When CdSb4Te7 (space group P-3m1) is calculated with r2SCAN+rVV10 (remark: doubtful: the gap is so narrow that the bands may be inverted), the directionally averaged hole effective mass (harmonic mean) is 0.158 m_0.
When Ca2CdAsBi (space group Cmc21) is calculated with r2SCAN, the directionally averaged hole effective mass (harmonic mean) is 0.147 m_0.
When Cs2ScI5 (space group P4/mmm) (uniaxial strain ε = -0.75% along [001]) is calculated with r2SCAN (remark: doubtful), the directionally averaged hole effective mass (harmonic mean) is 0.923 m_0.
When ordered Mg0.2Zn0.8Se0.4Te0.6 (space group R3m) (uniaxial strain ε = -1% along [11-20]) is calculated with r2SCAN, the directionally averaged hole effective mass (harmonic mean) is 0.303 m_0, the elastic strain energy is 0.589 meV per atom and the uniaxial stress (+ tensile, − compressive) is -0.661 GPa.
When NaLiZrF6 (space group P312) is calculated with OFR2 (remark: doubtful), the directionally averaged hole effective mass (harmonic mean) is 6.721 m_0.
When ordered K0.25Rb0.75LiTe (space group I4mm) (biaxially strained by -0.5% in the (001) plane) is calculated with WC (remark: doubtful), the directionally averaged hole effective mass (harmonic mean) is 0.759 m_0.
When Pb3ZrTi2O9 (space group P4/mmm) (at 1.5 gigapascals) is calculated with rSCAN, the directionally averaged hole effective mass (harmonic mean) is 0.460 m_0.
When magnesium gallium oxide (MgGa2O4) (space group Pnma) (+1.12% [100]/[010] shear strain) is calculated with PBEsol (remark: doubtful), the directionally averaged hole effective mass (harmonic mean) is 4.763 m_0.